Simulation summary

Task: estimate the r2SCAN+rVV10 result for SnMnCu2TeSe3 (space group Cm).
Answer: K_0 60 GPa

Q: What does r2SCAN+rVV10 give for PtTe (space group P4_2/mmc)?
A: The K_0 is 99 GPa.

Q: What does r2SCAN+rVV10 give for CuAg2SbTe4 (space group I-42m)?
A: The K_0 is 49 GPa.

Task: estimate the r²SCAN result for Heusler SnZrRu2.
Answer: K_0 209 GPa

Task: estimate the r²SCAN result for PdAg2F6 (space group P-31m).
Answer: K_0 76 GPa

Q: What does r²SCAN give for MgP4 (space group P21/c)?
A: The K_0 is 64 GPa.

Task: estimate the r²SCAN result for PtFe2 (space group Immm).
Answer: K_0 198 GPa

Q: What does r2SCAN+rVV10 give for SnCdCuAgSe4 (space group I-4)?
A: The K_0 is 58 GPa.

Task: estimate the r²SCAN result for Mg6LaCa (space group Amm2).
Answer: K_0 33 GPa

Task: estimate the r²SCAN result for Nb2O3F3 (space group R-3m).
Answer: K_0 156 GPa

Q: What does r²SCAN give for Ni16Mn6Si7 (space group Fm-3m)?
A: The K_0 is 180 GPa.

Task: estimate the r²SCAN result for WV2Ti (space group Fm-3m).
Answer: K_0 162 GPa

Q: What does r²SCAN give for La2Mg4IrPd (space group Amm2)?
A: The K_0 is 60 GPa.

Q: What does r²SCAN give for W6NbTa5 (space group Immm)?
A: The K_0 is 254 GPa.

Q: What does r²SCAN give for NbPt8 (space group I4/mmm)?
A: The K_0 is 270 GPa.

Task: estimate the r²SCAN result for CoZr2P (space group P2_1/m).
Answer: K_0 149 GPa